CHCHCHCHCH(ads) on CoSi$_{2}$(110) with Co/Si termination / rev-vdW-DF2 / d$_{min}$(C–Si), adsorbate C to surface Si: 1.83 Å / d$_{min}$(C–Co), adsorbate C to surface Co: 2.04 Å / length of the longest C-C bond within the adsorbed species: 1.44 Å